α-cristobalite SiO2(101) slab bearing 4.9 single silanols (≡Si-OH) per square nanometer of surface, band of the B-O stretch of O bonded to B and Si (one mode per cell) at the reacting site after the step O-H* + BCl3 → O-BCl2* + HCl, lateral cell size 1.6 nm²; rev-vdW-DF2 (remark: the product may have lower forms); average length of the stretching bonds 1.342 Å